Simulation summary

DFT-PBEsol run on cubic Laves phase Ir₂U, Y dopant on a U site, site fraction 1/8 finished: length of lattice vector a = 7.440 Å, average bond length at the dopant site (16 nearest neighbors) = 3.145 Å, atomic volume change ΔΩ/Ω0 = 0.387 %
DFT-HSE06 run on monoclinic GeO₅Y₂ (space group No. 15), Si dopant on an O site (site 5 of 5), site fraction 1/20 finished: length of lattice vector a = 14.80 Å, b lattice parameter = 6.875 Å, unit-cell parameter c = 10.73 Å, mean separation between the doped site and its nearest neighbour (NN) = 1.814 Å, atomic volume change ΔΩ/Ω0 = 1.700 %